Simulation summary

Ni₇Co₂ (space group P3̄1m) was studied in EAM (force field), where its volume per atom equals 11.0 Å^3/atom.

Within PET-OMat-S (machine-learned potential), Al₂HgZn₃Ba₂Ge₂ (space group C2) is found to have a volume per atom of 23.4 Å^3/atom.